Q: What does r2SCAN-D4//ωB97X-D3(BJ) give for gaseous MoCpMe(CO)⁺ (doublet, cation of: carbonyl(cyclopentadienyl)(methyl)molybdenum)?
A: The relative electronic energy of the quartet state (doublet = 0) is 0.51 eV.

Task: estimate the scalar-relativistic PBE0 result for an isolated neutral Fe–Co atom pair (lowest electronic state found, relative to the separate atoms) (remark: not checked against measurements).
Answer: interaction energy ΔE_int at 1.2 Å 20.56 eV, interaction energy ΔE_int at 1.3 Å 12.59 eV, interaction energy ΔE_int at 1.4 Å 7.413 eV, interaction energy ΔE_int at 1.5 Å 4.270 eV, interaction energy ΔE_int at 1.6 Å 2.212 eV and interaction energy ΔE_int at 1.8 Å 0.010 eV

Task: estimate the TASK result for V_O near the SiO₂/Si(110) interface (3.5 Å into the amorphous SiO2 from interface 1, at a site bonded to 2 Si) (remark: one site in one model; shallow levels aren't counted).
Answer: q for all EF within the Si band gap 0.00 e

Q: What does r2SCAN+rVV10 give for an anatase TiO₂ supercell of 16 formula units with 2 Ti replaced by Al and 1 O vacancy (lowest arrangement found, stress-free, space group P2/m, the ideal anatase cell's axes a ≤ b) (remark: not checked against measurements; its symmetry isn't settled)?
A: The lattice parameter along the a axis is 3.720 Å, the b lattice parameter is 3.811 Å, the c is 9.612 Å, the volume per f.u. is 34.07 Å^3 and the maximum lattice angle deviation from 90° is 1.1 degrees.

Q: What does HSE06-D3(BJ)//r2SCAN+rVV10 give for the etch step (*Ge)2GeCl2 + Cl(g) → (*Ge)GeCl3 + *Ge• (Cl• breaking the Ge-Ge back bond; once the site has reacted with 1 Cl2) on Ge(100)-(2×1), with one Cl on each dimer atom (1.28 nm² cell) (remark: not checked against measurements; includes the strain of a crowded layer; without the halogen atom's spin-orbit coupling)?
A: The pre-reaction adsorption energy, negative for a bound state is -0.27 eV.

Task: estimate the DFT-r2SCAN result for the superlattice intrinsic stacking fault on (1 1 1) with displacement vector 1/3[-1 -1 2] in L12 Al3Lu.
Answer: circumradius of the largest empty Delaunay sphere through the nuclei 2.08 Å

Q: What does r2SCAN on r2SCAN+rVV10 geometries give for one HCl molecule in a-Si:H with 10 at.% H (H₁₂Si₁₀₈ model) (at one cell's lowest site, centred 2.38 Å from the nearest atom of the undisturbed glass, closest contact H to Si 2.23 Å) (remark: not checked against measurements; a learned potential made the glass; for the intact gas, which may also react with the glass)?
A: The energy of solution from the gas phase (negative if energetically favourable) is 0.11 eV.

Task: estimate the DFT-HSE06 result for wz-AlN:Zn,Mo with 6.25% Zn and 2.08% Mo as percentages of all cation sites (stress-free, one quasi-random Al44Zn3MoN48 cell) (remark: this method missed its lab check).
Answer: calculated E_gap (counting any defect levels) 2.33 eV

Q: What does transition-state theory on r2SCAN+rVV10 give for (2,4-dimethylpentadienyl)(ethylcyclopentadienyl)ruthenium adsorbed on bare copper(111) (0.88 nm² cell, gas at 10 Pa) (remark: crowded by its periodic images)?
A: The log10 of the equilibrium fractional coverage of the molecular (non-dissociated) precursor state at 250 °C, ignoring its reactions is -2.6.

Q: What does ωB97X-D3(BJ) give for the gas-phase oxidative addition IrCp(CO) + NH3 → IrH(NH2)Cp(CO)?
A: The Hirshfeld stockholder charge of the first reactant's iridium atom is 0.03 e, the N–H bond length (reacting bond, second reactant) is 1.01 Å, the second-reactant Mayer bond order for the N–H bond that undergoes reaction is 1.00 and the charge on the nitrogen centre in the second reactant by Hirshfeld partitioning is -0.33 e.

Q: What does LAK + Boltzmann transport with a constant mean free path give for Zr5CuSb3 (space group P63/mcm) (r2SCAN structure) (remark: the same calculation in r2SCAN missed its lab check; so anisotropic that a polycrystal's value can lie far from the mean)?
A: The 295 K ordinary Hall coeff. (low field, B along a, − for electrons, + for holes) is 4.62 ×10⁻¹⁰ m³/C, the low-field ordinary Hall coefficient RH at 295 K for B ∥ c is -21.3 ×10⁻¹⁰ m³/C and the ordinary Hall coefficient R0 in the weak-field limit at 295 K, averaged over directions (negative for electron-like carriers) is -4.00 ×10⁻¹⁰ m³/C.

Task: estimate the rev-vdW-DF2 result for CH₃F/Al₃Ta(110) (Al-terminated) (remark: this method missed its lab check).
Answer: adsorption energy, with more negative values meaning stronger binding -0.27 eV and E_f [CH₄(g)/HF(g)/H₂(g) reference] 0.84 eV

Task: estimate the harmonic transition-state theory on optB88-vdW//rev-vdW-DF2 result for the reaction SiHCl3* → SiCl3* + H* on Si-terminated C54-TiSi2(111) (remark: the same calculation in rev-vdW-DF2 missed its lab check on barriers; an earlier saddle may be higher; only an estimate, as no saddle converged).
Answer: log₁₀(k_−1/s⁻¹), reverse step, per site with θ = 1 for each reacting adsorbate, T = 300 °C 6.5 and log10 γ at 300 °C, γ = reaction probability per gas-surface collision -0.5

Q: What does optB88-vdW//r2SCAN+rVV10 give for the reaction [C2H3O2]* + HfCp2Cl2 → Cl* + [C2H3O2]Hf(C5H5)2Cl (HfCp2Cl2 = dichlorobis(cyclopentadienyl)hafnium) at a full inhibitor layer of acetic acid (bound by AcOH + NH2* → C2H3O2* + NH3; 4.3 per nm²) on amorphous Si3N4 with 4.3 NH2 and 4.3 NH per nm² (1.16 nm² cell) (remark: not checked against measurements; from a constrained structure, not a true saddle; its edge-sharing tetrahedra may be unusually reactive; one patch of a glass that a learned potential made; the slab has a lower form)?
A: The ETS − E(separated reactants) is 1.35 eV and the reaction barrier from the adsorbed state is 2.47 eV.

Task: estimate the r2SCAN+rVV10 result for an unsupported (101) slab of rutile TiO₂ (space group P42/mnm) containing 6 cation layers (2×1 cell, with 2 HCl taken up on each face per 50 Å² cell) (remark: not checked against measurements).
Answer: ECoN in cation layer 1 from the surface (mean of both sides) 4.7, ECoN in cation layer 2 from the surface (mean of both sides) 5.7 and ECoN in cation layer 3 from the surface (mean of both sides) 5.9

Q: What does DFT-r2SCAN give for an In atom (bonded to 5 O; 3.65 Å from the defect) at an O vacancy (charge +2; the missing O was bonded to 2 In and 1 Ga; nearest metals In at 2.2 Å, In at 2.2 Å, Ga at 2.3 Å, Ga at 3.5 Å and Ga at 3.5 Å) in amorphous indium-gallium oxide (1:1 In:Ga) (remark: not checked against measurements; a learned potential made the glass; without the cell's charged background, about 0.2 eV higher per unit of positive charge; with the core hole its sign may differ)?
A: The initial-state contribution to the In 1s binding energy shift from the average over In atoms in the defect-free film is 0.19 eV and the change in the atom's initial-state In 1s binding energy on introducing the defect is 0.12 eV.